* rhombohedral BaVO₃ in R-3m: PBEsol (remark: doubtful: the k-mesh, or the interpolation on it, may be too coarse) magnetic moment per atom 0.04 μ_B/atom
* rhombohedral HgGaSbTe in R3m, (11-20)-oriented surface, d_slab = 6.6 Å: PBEsol ionization potential 4.84 eV
* VPt3S3Se5 in Cm: rVV10 DOS near EF (about ±0.4 eV) 0.394 states/eV per atom, degree of spin polarisation around EF 45.86 %, largest atomic spin magnetic moment 1.111 Bohr magnetons
* tetragonal ordered Ga₀.₂₅Al₀.₇₅P₀.₅As₀.₅ in P-4m2, neutral Al antisite on the Ga site (Al_Ga), supercell size: 32 atoms, reference: pure elements: PBEsol+D3(BJ) (remark: doubtful: it includes the strain energy of another functional's geometry) defect formation energy -0.32 eV
* HfTaNb2Ni4Si8 in I4mm: r²SCAN magnetic moment per atom 0.15 μ_B/atom
* rhombohedral Ba₂BiI in R-3m, (11-20)-oriented surface, d_slab = 12.6 Å: HISS (remark: doubtful: it includes the strain energy of another functional's geometry) E_surf 0.49 J m-2
* monoclinic ordered Hf₀.₂₅Zr₀.₂₅Ti₀.₅S₂ in C2/m, sheet, thickness of 2 layers: LDA ionization potential 6.24 eV
* Sc3CuAl2, (101) film, about 12 Å thick ({310} on the underlying cubic axes), with Mg for the outermost Al: r²SCAN DOS near EF (about ±0.2 eV) 0.788 states/eV per atom
* delafossite AgInO2 in R-3m, Ir substituting for In, 1 in 7: HISS (remark: doubtful) theoretical widest DOS gap near the Fermi level EF 1.944 eV; vs measured: undoped AgInO2 (α, delafossite, R-3m): band gap 1.9 eV
* MnRh2In in Fm-3m, Pb substituting for In, 1 in 8: r2SCAN+rVV10 (remark: not the ground state) DOS near EF (about ±0.4 eV) 0.443 states/eV per atom, degree of spin polarisation around EF 35.83 %, largest atomic spin magnetic moment 4.063 Bohr magnetons
* rock-salt strontium polonide, (110)-oriented surface, d_slab = 11.9 Å: HSEsol theoretical band gap 1.55 eV
* monoclinic In₅GaPSb₅ in Cm, substitutional Mg on the In site (Mg_In) (site 1 of 5), on 1 of 15 sublattice sites: N12 theoretical E_gap (HOMO-LUMO) 0.000 eV
* trigonal K₂PdNiH₆ in P-3m1, substitutional Al on the Ni site (Al_Ni), on 1 of 6 sublattice sites: PBEsol substitutional energy 0.82 eV
* monoclinic NbTe₄ (niobium tetratelluride) in C2/c, substitutional Pb on the Nb site (Pb_Nb), on 1 of 6 sublattice sites: N12 (remark: doubtful: it includes the strain energy of another functional's geometry) substitutional energy 2.42 eV
* orthorhombic LuScNi₂Ga₄ in Amm2: HSE06 V/N 16.0 Å^3/atom
* hexagonal ScIrSn in P-62m, (10-10)-oriented surface, d_slab = 6.5 Å: HSE06 work function φ 3.97 eV
* rhombohedral MgCu₅ in R32, (10-10)-oriented surface, d_slab = 7.8 Å: MACE-MPA-0 (machine-learned potential) E_surf 1.25 J m-2
* hexagonal TaSnSe₂ in P-6m2, (11-20)-oriented surface, d_slab = 10.2 Å: PBEsol work function φ 4.21 eV
* hexagonal CaLaPt₂Ni₆B₂ in P6/mmm, neutral Ca antisite on the Pt site (Ca_Pt), supercell size: 36 atoms, reference: pure elements: HSE06 (remark: doubtful: it includes the strain energy of another functional's geometry) defect formation energy 1.06 eV
* rhombohedral BaCu₂Al in R-3m, (10-10)-oriented surface, d_slab = 12.3 Å: HSE06 work function φ 3.09 eV
* hexagonal ordered Zr₀.₅Ti₀.₅As in P6₃mc, (11-20)-oriented surface, d_slab = 7.4 Å: HSE06 (remark: doubtful: it includes the strain energy of another functional's geometry) E_surf 1.47 J m-2
* hexagonal ordered LiBaP₀.₅Sb₀.₅ in P-6m2, (11-20)-oriented surface, d_slab = 4.7 Å: PET-OMat-S (machine-learned potential) E_surf 0.45 J m-2
* orthorhombic LaFe₂AlO₆ in Imm2: r²SCAN formation enthalpy -2.41 eV atom⁻¹
* monoclinic ZnWO₄ (zinc tungstate) in P2/c, substitutional Si on the Zn site (Si_Zn), on 1 of 4 sublattice sites: PBEsol net spin magnetization integrated over the cell 1.966 Bohr magnetons, largest atomic spin magnetic moment 0.313 Bohr magnetons
* monoclinic Mo₅Si₃ (pentamolybdenum trisilicide) in C2/c, substitutional Au on the Mo site (Au_Mo) (6-fold site), on 1 of 20 sublattice sites: MS-PBEl (remark: doubtful: it includes the strain energy of another functional's geometry) substitutional energy 2.00 eV
* tetragonal Ca₄Mg in P-42₁c, (110)-oriented surface, d_slab = 9.9 Å: r²SCAN E_surf 0.52 J m-2
* SrIrNiZn, (11-20) film, roughly 8 Å in thickness, outermost Ir sites occupied by Co: PBEsol DOS near EF (about ±0.2 eV) 0.978 states/eV per atom, degree of spin polarisation around EF -31.87 %, largest atomic spin magnetic moment 1.472 Bohr magnetons
* CoGe2 in I4/mcm, (101) surface, 9.4 Å film: BLYP DOS near EF (about ±0.2 eV) 0.620 states/eV per atom
* orthorhombic YLu₂Ni₃In₃ in Amm2: r²SCAN V/N 19.4 Å^3/atom
* orthorhombic AgCoCl₃ in Cmc2₁, sheet, 1 layer thick: HSE06+D3 (remark: not the ground state) ionization potential 7.57 eV
* hexagonal BaAl₂O₄ (barium aluminate) in P6₃22, substitutional Zr on the Al site (Zr_Al), on 1 of 12 sublattice sites: PBEsol (remark: doubtful: two programs disagree under PBEsol) substitutional energy 1.58 eV
* trigonal Cd₂ZnSe₃ in P31m, substitutional Te on the Se site (Te_Se) (next to 3 Cd and 1 Zn), on 1 of 18 sublattice sites: r²SCAN unit-cell parameter a 7.329 Å, c-axis length 6.967 Å, doped-site bond distance d_avg, averaged over the 4 nearest neighbours 2.726 Å, relative change in volume per atom 1.234 %